At the all-electron r2SCAN ΔSCF on r2SCAN+rVV10 geometries level, a C atom (bonded to 3 H and C; one of 2 alike) of gaseous acetone (isolated molecule) shows a C 1s CLS relative to C coordinated to 4 H in an isolated CH4 molecule of 0.28 eV.
At the HSE06-D3(BJ)//r2SCAN+rVV10 level, the reaction (O)2Zr(NMe2)2* + H2O → (O)2Zr(NMe2)(OH)* + HNMe2 (co-reactant's ligand exchange; following O-H* + Zr(NMe2)4 → O-Zr(NMe2)3* + HNMe2 and then O-H* + O-Zr(NMe2)3* → (O)2Zr(NMe2)2* + HNMe2; the grafted Zr is bonded to two O and one OH of the surface) on amorphous SiO2 surface with 4.1 OH groups per square nanometer (1.45 nm² cell) (remark: not checked against measurements; includes a rearrangement of the surface; one patch of a glass that a learned potential made) shows a reactant Ead (negative for exothermic adsorption) of -0.76 eV.
According to DFT (r2SCAN), N on O's site near the interface of amorphous SiO2 on amorphous InGaZnO4 (1.3 Å into the amorphous InGaZnO4 from interface 1, at a site bonded to 1 Ga + 2 In) (remark: one site in one model; a metastable level in HSE06; the glass itself may hold the carrier; includes a wider rearrangement of the stack; not converged with the cell's size; the same calculation in HSE06 missed its lab check) has an ε(+3/+2) − E_VBM, a-InGaZnO4 of 0.86 eV and an ε(+2/+1) − E_VBM, a-InGaZnO4 of 1.02 eV.
At the DFT (LDA) level, layered hexagonal GaN doped with 8.33 cat% In, held flat (clamped to the wurtzite phase's (0001) plane at 0% biaxial strain, one quasi-random Ga44In4N48 cell) (remark: not checked against measurements) shows a ΔE relative to the wurtzite film of 570.0 meV per formula unit.
According to RPBE on rescaled r2SCAN geometries, a free-standing 2.2 nm thick (100) film of TaN (Fm-3m) (10 atomic layers) (remark: this method missed its lab check on elements' work functions) has a work function of 2.99 eV.
At the HSE06 ΔSCF on r2SCAN geometries level, a Zn atom (neighbours O at 1.94, 1.95 and 1.97 Å; H at 1.69 Å; nearest metal Zn at 2.88 Å; 1.69 Å from the defect) at an O vacancy holding one H (charge +1; as H on metal; the missing O was bonded to 2 In and 2 Zn; nearest metals Zn at 2.0 Å, In at 2.1 Å, Zn at 2.1 Å, In at 2.5 Å and Zn at 2.9 Å) in amorphous In-Zn oxide (In:Zn = 1:2) (remark: not checked against measurements; a learned potential made the glass; without the cell's charged background, about 0.2 eV higher per unit of positive charge) shows a Zn 2p chemical shift in binding energy, referenced to the average of all Zn sites in the defect-free film of 0.23 eV.
According to TASK on r2SCAN geometries, cubic BN (F-43m) doped with Si on 6.25% of the N sites (5.3×10²¹ cm⁻³) (periodic array of neutral dopants, at the undoped r2SCAN lattice, site symmetry -43m, no spin-orbit coupling) (remark: not checked against measurements; another form is close in energy, and other methods may prefer it; its carriers are neither clearly free nor bound) has a magnetic moment per impurity atom of 0.99 Bohr magnetons, a magnetisation projected onto the Si atom of 0.22 Bohr magnetons and a mag. moment on the atoms bonded to Si of 0.27 Bohr magnetons.
According to DFT (r2SCAN), Pd on Al's site in AuAl2 (Fm-3m) (remark: not checked against measurements) has a heat of solution of palladium (references: bulk Pd and bulk Al) of 0.63 eV.